formula & symmetry & method & remark & result \\
\hline
NaNb2Te4 & #156 & r2SCAN+rVV10 & the magnetic order is undecided & maximum magnetic moment on an individual atom 0.13 μB; magnetisation μ0M 0.02 T; absolute DOS spin polarization at EF 31 %; energy gain of the FM state over the most stable alternative spin configuration 0.0 meV per magnetic atom \\
cementite-type CCo3 & - & DFT (r2SCAN) & - & maximum magnetic moment on an individual atom 1.38 μB; magnetisation μ0M 1.27 T; absolute DOS spin polarization at EF 60 %; energy gain of the FM state over the most stable alternative spin configuration 43 meV per magnetic atom \\
Cr2O8SnTe & #65 & r2SCAN+U & - & maximum magnetic moment on an individual atom 2.42 μB; magnetisation μ0M 0.00 T; energy gain of the FM state over the most stable alternative spin configuration -7 meV per magnetic atom \\
Zr7ReO16 & P1 & DFT (r2SCAN) & - & maximum magnetic moment on an individual atom 1.42 μB; magnetisation μ0M 0.00 T; energy gain of the FM state over the most stable alternative spin configuration -3 meV per magnetic atom \\
Al4Cu3Fe & #123 & DFT (r2SCAN) & - & maximum magnetic moment on an individual atom 0.94 μB; magnetisation μ0M 0.00 T; absolute DOS spin polarization at EF 0.00 %; energy gain of the FM state over the most stable alternative spin configuration -17 meV per magnetic atom \\
MnO7Si2Sr2 melilite & - & r2SCAN+U+rVV10 & - & maximum magnetic moment on an individual atom 4.04 μB; magnetisation μ0M 0.00 T; energy gain of the FM state over the most stable alternative spin configuration -2 meV per magnetic atom \\
Li3GdBr6 & C2 & r2SCAN+rVV10 & the magnetic order is undecided & maximum magnetic moment on an individual atom 6.97 μB; magnetisation μ0M 0.32 T; energy gain of the FM state over the most stable alternative spin configuration 0.0 meV per magnetic atom \\
CoSO4·H2O & #15 & r2SCAN+U & - & maximum magnetic moment on an individual atom 2.63 μB; magnetisation μ0M 0.00 T; energy gain of the FM state over the most stable alternative spin configuration -6 meV per magnetic atom \\